{"compound": "Cs3Ga13As10", "space_group": "R-3", "method": "r²SCAN+rVV10", "shear modulus [GPa]": 40, "Young's modulus [GPa]": 96}
{"compound": "trigonal trimagnesium diantimonide", "lab value": "band gap = 0.82 eV (hexagonal)", "method": "r2SCAN", "theoretical band gap [eV]": 0.61}
{"compound": "BaRh8Ga6Bi2", "space_group": "Immm", "method": "r2SCAN", "elongation of the equilibrium shape": 1, "flatness of the equilibrium shape": 3.8, "share of the equilibrium shape on its main form of face [%]": 65, "mean surface energy of the equilibrium shape [J/m²]": 0.62, "formation energy of a 5 nm particle [eV per atom]": -0.548, "sphericity of the equilibrium shape": 0.69}
{"compound": "alpha-dimagnesium diphosphate", "space_group": "P21/c", "method": "DD-RSH-CAM", "theoretical excess of the least direct gap over the band gap by DD-RSH-CAM [eV]": 0.05}